Calculations on a Si2CGe(11-20) slab [R3m] (slab thickness = 3.5 Å) with GGA-PBEsol yield an ionization potential of 5.04 eV. With r²SCAN, we obtain for a PdPtF6(11-20) slab [R-3] (slab thickness = 5.3 Å) a calculated band gap of 0.00 eV. Calculations on the (001) surface of rock-salt SnP [Fm-3m] (22.4 Å film) with revPBE yield a work function of 4.14 eV. With PET-OMat-S (machine-learned potential), we obtain for In2S3 (indium sulfide) [P61] a formation energy of -0.57 eV/atom. In experiments on In2S3 (I41/amd), the formation enthalpy is -82.8 kcal/mol (Knudsen mass spectrometry). With r²SCAN, we obtain for a titanium substitutional on hafnium (Ti_Hf) in HfZr3C4 [Cmmm] (-2.4% biaxial strain in the (110) plane, 1/4 doping) a density of states within about 0.4 eV of the Fermi level of 0.132 states/eV per atom. With r²SCAN, we obtain for thiospinel CuTi2S4 [Fd-3m] (remark: doubtful) a density of states within about 0.4 eV of the Fermi level of 0.458 states/eV per atom. With GGA-PBEsol, we obtain for a neutral Mn vacancy in Na2MnCoAs2 [P-4m2] (24-atom cell) (remark: doubtful) a mean outward shift of the defect site's first shell of neighbours of -0.167 Å and a largest shift of a host atom of 0.247 Å. Calculations on the (100) facet of lautite (CuAsS) (slab thickness = 5.6 Å) with r2SCAN+SOC yield an electron affinity of 4.13 eV. With r2SCAN+D3(BJ), we obtain for In4Se3S [Pm] an electron effective mass of 0.13 m_e. Calculations on the (111) surface of cubic Ag2O [Pn-3m] (8.1 Å film) with r²SCAN yield a calculated band gap of 0.77 eV. In the lab, bulk Ag2O (Pn-3m) shows a band gap of 1.2 eV (300 K). Calculations on AgAl [P-6m2] with GGA-PBE yield a density of states within about 0.4 eV of the Fermi level of 0.278 states/eV per atom. With MS2, we obtain for a neutral lithium interstitial (Li_i) in 2H-silicon carbide (C-rich environment, 36 atoms per supercell) (remark: doubtful: it includes the strain energy of another functional's geometry) a formation energy of 3.50 eV. Calculations on a CoCu2(0001) slab [P-3m1] (slab thickness = 19.0 Å) with GGA-PBEsol yield a magnetic moment of 0.53 μB/atom. With GGA-PBEsol, we obtain for the (100) surface of Pt2GaSb [Pmn21] (3.8 Å film) a density of states within about 0.2 eV of the Fermi level of 0.606 states/eV per atom. Calculations on a matlockite-type SrFBr(100) slab (slab thickness = 4.2 Å) with GGA-PBE yield an electron affinity of 2.51 eV. With GGA-PBEsol, we obtain for the (11-20) facet of NiGe (nickel germanide) [R-3m] (slab thickness = 9.8 Å) a mean distance to the nearest neighbour of 2.389 Å, a distance between the film's outermost nuclei of 8.551 Å and a shortest distance between two atoms of 2.268 Å. Calculations on an antimony substitutional on germanium (Sb_Ge) in a sheet of GeCrTe3 (1 out of 6) with HSE03 yield a calculated gap between filled and empty levels of 0.260 eV, a net spin moment of the cell of 17 μB and a largest spin moment on one atom of 3.332 μB. Calculations on a neutral S vacancy in 2H-MoS2 [P63/mmc] (24-atom cell, S-rich) with LDA (remark: doubtful: it includes the strain energy of another functional's geometry) yield a formation energy of 3.42 eV. Calculations on a selenium substitutional on nitrogen (Se_N) (site 2 of 4) in SbBN2 [P3m1] (25% Se doping) with rev-vdW-DF2 yield a density of states within about 0.4 eV of the Fermi level of 0.168 states/eV per atom. Calculations on SnGe2N4 [Pm] with optB86b-vdW yield a calculated band gap of 1.14 eV. With GGA-PBEsol, we obtain for the (110) facet of NbP (niobium phosphide) [I41md] (slab thickness = 8.2 Å) a surface energy of 2.49 J/m2. With GGA-PBE, we obtain for a Ge4SiC3(11-20) slab [P3m1] (slab thickness = 5.0 Å) a mean distance to the nearest neighbour of 1.906 Å, a distance between the film's outermost nuclei of 4.760 Å and a shortest distance between two atoms of 1.325 Å. With GGA-PBE, we obtain for Na2In3Pb3 [Pmmm] a density of states within about 0.4 eV of the Fermi level of 0.502 states/eV per atom. Calculations on CdGeO3 (cadmium metagermanate) [R-3c] with LAK yield a calculated band gap of 2.14 eV. With r²SCAN, we obtain for SnSi5GeC5 [Pm] a density of states within about 0.4 eV of the Fermi level of 0.070 states/eV per atom and an energy of mixing from SnSi5Ge6 and SnSi5C6 in the Pm structure of 258.3 meV/atom. With GGA-PBE, we obtain for the (110) surface of MnFeNi2 [Pmmm] (4.2 Å film) a density of states within about 0.2 eV of the Fermi level of 0.925 states/eV per atom, a spin polarisation near the Fermi level of -63.10 % and a largest spin moment on one atom of 3.739 μB. Calculations on a bismuth substitutional on molybdenum (Bi_Mo) in WMoS4 [P-6m2] (1 out of 4) with MACE-MPA-0 (machine-learned potential) (remark: doubtful: it includes the strain energy of another functional's geometry) yield a substitution energy of 6.27 eV. Calculations on a phosphorus substitutional on nitrogen (P_N) in AlN (aluminum nitride) [F-43m] (1 out of 27) with AM05 yield a calculated widest gap near the Fermi level of 2.073 eV and a calculated gap between filled and empty levels of 2.073 eV. In experiments on undoped AlN (zincblende, F-43m), the band gap is 5.34 eV. With GGA-PBE, we obtain for the (110) surface of B2 TiRu [Pm-3m] (6.5 Å film) a density of states within about 0.2 eV of the Fermi level of 0.758 states/eV per atom. Calculations on an antimony substitutional on germanium (Sb_Ge) in a sheet of GeTe (germanium telluride) (25% Sb doping) with r²SCAN yield a work function of 3.69 eV. Calculations on an Al3N2As(100) slab [Imm2] (slab thickness = 4.9 Å) with GGA-PBE yield an electron affinity of 4.09 eV. With GGA-PBE, we obtain for a TiNbGe4(010) slab [Amm2] (slab thickness = 3.7 Å) a surface energy of 1.41 J/m2.